Computed values

cyclo[C(CH2)CHCHCHCHCH] adsorbed on Mo(110) by rev-vdW-DF2 -> shortest C–Mo bond length between adsorbate and surface 2.16 Å, longest carbon-carbon bond length in the adsorbate 1.47 Å